## monoclinic NaLa₂TlSeS₃ in Pm
DFT (LDA) results
remark: doubtful: it includes the strain energy of another functional's geometry
energy of mixing from NaLa2TlSe4 and NaLa2TlS4 in the P2/m structure: 3.822 meV/atom